SnWO5 (#5), under uniaxial strain of +2% in the [010] direction | LDA | electron effective mass: 1.24 electron masses